optB86b-vdW run on SrIBr (Pnma) finished: mean atomic volume = 32.9 Å³/atom